DFT results

formula  space group  case  functional  remark  surface energy [J/m2]
BaZrIr  P4/nmm  (100) surface, 9.3 Å film  DFT-HSE06  doubtful: it includes the strain energy of another functional's geometry  0.98
rhombohedral Al5PSb4  R3m, #160  (11-20) face, film thickness 4.3 Å  DFT-r2SCAN  -  0.51
tetragonal Ge2TaZr2  P4/mbm, #127  (100) face, film thickness 6.9 Å  DFT-r2SCAN  -  2.46
triclinic Ba2Ca3Sr2  P-1, #2  (010) face, film thickness 17.0 Å  DFT-PBEsol  -  0.48
cubic BiIrSc  F-43m, #216  (110) face, film thickness 6.8 Å  DFT-PBEsol  -  1.23
Ti2Ta2Zn  Fmmm  (100) surface, 6.9 Å film  DFT-PBEsol  -  2.28
cubic AlMn  Pm-3m, #221  (110) face, film thickness 10.3 Å  mBEEF  doubtful: it includes the strain energy of another functional's geometry  1.43
SrCuO4  P-1  (001) surface, 6.1 Å film  DFT-PBEsol  -  0.59
BaIr2  P4332  (001) surface, 8.4 Å film  DFT-PBEsol  -  1.46
orthorhombic Mo2V  Cmcm, #63  (010) face, film thickness 13.0 Å  DFT-HSE06  doubtful: it includes the strain energy of another functional's geometry  3.31
tetragonal Al2Ru5Ta2Ti  P4/mmm, #123  (110) face, film thickness 8.7 Å  DFT-r2SCAN  -  2.58
Cu2Sn3  R-3c  (0001) surface, 10.5 Å film  BEEF-vdW  doubtful: it includes the strain energy of another functional's geometry  0.68
monoclinic AuBaO2  C2/m, #12  (110) face, film thickness 20.6 Å  PBEsol+D3(BJ)  doubtful: it includes the strain energy of another functional's geometry  1.40
hexagonal AgIn3La3Rh2  P-62m, #189  (10-10) face, film thickness 6.5 Å  PET-MAD-S 1.6 (machine-learned potential)  -  1.10
tetragonal FePt2Ti  I4/mmm, #139  (100) face, film thickness 7.7 Å  DFT-PBEsol  doubtful  2.71
Zn3Se2Te  P63mc  (10-10) surface, 10.6 Å film  DFT-PBEsol  -  0.29